Formula & Symmetry & Case & Theory & Remark & Result \\
\hline
bare, unpassivated (10-10) GaN & - & surface Ga atom (bonded to 3 N, and to F of the adsorbate; level with the adsorbate-free surface's top heavy atom) beside reacted HF (split into F (on Ga) and H (on N)), surface concentration Γ = 1.01 nm⁻² & r2SCAN on r2SCAN+rVV10 geometries & other products may be lower & Bader effective charge of gallium in the ground state 1.75 e; q$_{Bader}$(Ga) with the core hole (hole charge included) 2.11 e \\
non-crystalline InGaZnO$_4$ carrying 6.9 OH per nm² of surface & - & surface Ga atom (bonded to 5 O; 4.4 Å below the adsorbate-free surface's top heavy atom) beside intact adsorbed AlMe2Cl, surface concentration Γ = 0.86 nm⁻² & r2SCAN on r2SCAN+rVV10 geometries & one small patch, and a learned potential made the glass; the surface is metastable, as it has a lower form; a bond of the surface opens & Bader effective charge of gallium in the ground state 1.92 e; q$_{Bader}$(Ga) with the core hole (hole charge included) 2.30 e \\
TaSi2 & P6222 & Ga on Si's site at the stacking fault on (0001), with a shift of 1/6[2-1-10] & r²SCAN & - & Bader charge on Ga at the site closest to the fault plane -0.14 e; nearest-neighbour distance of Ga at the site closest to the fault plane 2.59 Å; QTAIM charge of Ga at a site remote from the fault -0.16 e; Ga nearest-neighbour distance far from the fault plane 2.569 Å; relaxation volume far from the fault 2.6 Å3 \\
β-gallium(III) oxide & No. 12 & defect pair of N at the O position and C at the O position, O site (3 × Ga, 1.84–1.94 Å), q = -1 & r²SCAN & - & q$_{Bader}$(Ga) at 2.3 Å from the defect centre (mean of 2 atoms, lower-valued of 2 distinct sets there) 1.67 e; mean Bader charge on the 2 Ga atoms in the higher-valued of 2 groups at 2.3 Å from the defect centre 1.82 e; Ga QTAIM charge (single atom, 2.4 Å from the defect centre, lower-valued of 2 site types there) 1.77 e; net Bader charge of one gallium atom located 2.4 Å from the center of the defect, for the higher-valued of 2 kinds of site there 1.92 e; mean Bader charge per atom for 4 O atoms lying 2.7 Å from the defect center -1.31 e; mean Bader charge per atom for 3 O atoms lying 3.4 Å from the defect center -1.30 e \\
zinc-blende GaAs & F-43m & B on Ga's site, charge 0, atom: Ga with 4 As at 2.45 to 2.49 Å, 3.9 Å from the defect & r²SCAN & - & ground-state partial charge on gallium from Bader analysis 0.66 e; change in Ga Bader charge relative to the perfect crystal -0.01 e \\
wurtzite aluminum nitride & - & defect pair of O at the N position and Ga at the Al position, charge -1, atom: Ga with 3 N at 2.04 to 2.06 Å, part of the defect & r²SCAN & - & ground-state partial charge on gallium from Bader analysis 0.57 e \\
SiO$_2$ (amorphous, Si-CH$_3$ coverage 4.1 nm⁻²) & - & Ga atom (in a molecule with no bond to the surface; bonded to 3 C) of intact adsorbed GaEt3, surface concentration Γ = 0.69 nm⁻² & r2SCAN on r2SCAN+rVV10 geometries & one small patch, and a learned potential made the glass & Bader effective charge of gallium in the ground state 1.26 e; q$_{Bader}$(Ga) with the core hole (hole charge included) 1.52 e; adsorbate Bader electron gain in the core-hole state (overstates charge transfer) 0.09 \\
TiSi$_2$(001) (Strukturbericht C54, clean surface) & - & Ga atom (in C4H10Ga; bonded to 2 C, and to 2 Si and 2 Ti of the surface) of reacted GaEt3 (split into C4H10Ga (on Si and Ti) and C2H5 (on Si and Ti)), surface concentration Γ = 0.64 nm⁻² & r2SCAN on r2SCAN+rVV10 geometries & the thin slab distorts; the surface is metastable, as it has a lower form; other products may be lower & Bader effective charge of gallium in the ground state 0.57 e; q$_{Bader}$(Ga) with the core hole (hole charge included) 0.40 e; adsorbate Bader electron gain in the core-hole state (overstates charge transfer) 1.07 \\
one Ga atom on free-standing monolayer 1H-NbS2 with one S vacancy in the upper face & - & where it lands from above & rev-vdW-DF2 & - & electrons lost by Ga according to Bader charge analysis 0.59 e; Ga magnetic moment (Hirshfeld) 0.00 μB; net spin moment 0 μB; shortest Ga–S distance d$_{min}$ 2.66 Å \\
extra Ga atom in fluorosilicate glass (SiOF) with 7% F & - & charge +2 e, most stable site in each amorphous cell, cell-averaged & r²SCAN & the glass is a bond-switching model & electrons lost by Ga according to Bader charge analysis 1.46 e; net spin moment 1 μB \\
ordered Hf$_{0.5}$Zr$_{0.5}$O$_2$ & No. 7 & defect pair of a H interstitial defect and Ga at the Hf position, polar orthorhombic phase, Hf and Zr in alternate (001) planes, charge 0, atom: Ga with 6 O at 1.95 to 2.07 Å, part of the defect & r²SCAN & - & ground-state partial charge on gallium from Bader analysis 1.98 e \\
Cu (copper) & No. 225 & (111) cleavage with Ga replacing Cu atoms at the fracture plane, Ga coverage 4.52 atoms nm⁻² or 1 per 4 primitive 1×1 cells, no net cell charge, cleavage through a 2.06 Å interlayer gap, Ga on the relaxed free surface after separation & r²SCAN & - & QTAIM atomic charge q(Ga) 0.20 e; closest Ga-Cu contact 2.532 Å; Ga height above the topmost host atom 0.16 Å \\
β-Si$_3$N$_4$(0001) termination carrying 6.0 NH$_2$ + 6.0 NH per nm² & - & Ga atom (bonded to 3 Cl, and to N of the surface) of intact adsorbed GaCl3, surface concentration Γ = 0.67 nm⁻² & r2SCAN on r2SCAN+rVV10 geometries & - & Bader effective charge of gallium in the ground state 1.64 e; q$_{Bader}$(Ga) with the core hole (hole charge included) 1.94 e; adsorbate Bader electron gain in the core-hole state (overstates charge transfer) 0.20 \\
one Ga interstitial in porous carbon-doped oxide (SiCOH) with a methyl-to-Si ratio of 2/3 & - & charge +2 e, most stable site in each amorphous cell, cell-averaged & r²SCAN & the glass is a bond-switching model & electrons lost by Ga according to Bader charge analysis 1.29 e; net spin moment 1 μB \\
(111) surface of iridium with 25% of its fcc hollows occupied by oxygen in a 2×2 superstructure & - & Ga atom (in C2H5Ga; bonded to C, and to O and 2 Ir of the surface) of reacted GaEt3 (split into C2H5Ga (on Ir and O), C2H5 (on O) and C2H5 (on Ir)), surface concentration Γ = 0.98 nm⁻² & r2SCAN on r2SCAN+rVV10 geometries & other products may be lower & Bader effective charge of gallium in the ground state 1.14 e; q$_{Bader}$(Ga) with the core hole (hole charge included) 1.19 e; adsorbate Bader electron gain in the core-hole state (overstates charge transfer) 0.90 \\
alpha-aluminum oxide & No. 167 & defect pair of interstitial O and Ga at the Al position, charge 0, atom: Ga with 6 O at 1.87 to 2.11 Å, part of the defect & r²SCAN & - & ground-state partial charge on gallium from Bader analysis 1.99 e \\
gaseous tris(acetylacetonato)gallium (Ga(acac)3) & - & Ga atom (bonded to 6 O), isolated molecule & r2SCAN on r2SCAN+rVV10 geometries & - & Bader effective charge of gallium in the ground state 2.05 e; q$_{Bader}$(Ga) with the core hole (hole charge included) 2.47 e \\
Al$_3$Sc (scandium trialuminide) & No. 221 & Ga diffusion by exchange with a vacancy, substituting for Al, as a complex with a vacant Al site & r²SCAN & - & net Bader charge of the Ga atom in the transition state -0.99 e; local magnetic moment on Ga in the transition state 0.0 μB; relaxation volume ΔV$_{rel}$ at the transition state 2.1 Å3; minimum Ga-Al distance at the transition state 2.85 Å; minimum Ga-Sc distance at the transition state 2.87 Å \\
NiAl & Pm-3m & Ga migration by the vacancy mechanism, on Al's site, paired with a vacancy of Al & r²SCAN & - & net Bader charge of the Ga atom in the transition state 0.21 e; local magnetic moment on Ga in the transition state 0.0 μB; relaxation volume ΔV$_{rel}$ at the transition state 0.1 Å3; minimum Ga-Ni distance at the transition state 2.45 Å; minimum Ga-Al distance at the transition state 2.83 Å \\
uncovered (111) face of aluminum & - & Ga atom (in C2H6Ga; bonded to 2 C, and to 2 Al of the surface) of reacted GaMe3 (split into C2H6Ga (on Al) and CH3 (on Al)), surface concentration Γ = 0.91 nm⁻² & r2SCAN on r2SCAN+rVV10 geometries & other products may be lower & Bader effective charge of gallium in the ground state 0.36 e; q$_{Bader}$(Ga) with the core hole (hole charge included) 0.07 e; adsorbate Bader electron gain in the core-hole state (overstates charge transfer) 1.21 \\
Ga adatom on porous free-standing graphene lacking one six-atom ring, with 6 in-plane O atoms taking the place of the rim atoms & - & at the site where it adsorbs & r2SCAN+rVV10 & - & electrons lost by Ga according to Bader charge analysis 0.84 e; shortest Ga–O distance d$_{min}$ 2.70 Å \\